First-principles data

Cu6TaTi2 (P6/mmm) / r2SCAN / heat of formation -0.07 eV per atom
VLi2F4 (Imma) / r2SCAN+U / heat of formation -3.08 eV per atom
NaPtF6 (P312) / r2SCAN / heat of formation -1.87 eV per atom
MgInNpCl6 (P-31c) / r2SCAN+rVV10 / heat of formation -2.00 eV per atom
ordered LiHf0.5Zr0.5PtGa (P-4m2) / r2SCAN / heat of formation -0.91 eV per atom
CrRh3Ga2 (Cmmm) / r2SCAN / heat of formation -0.56 eV per atom
SrNiGe2 (Cmcm) / r2SCAN / heat of formation -0.55 eV per atom
Ti3NbIn2C2 (P3m1) / r2SCAN / heat of formation -0.74 eV per atom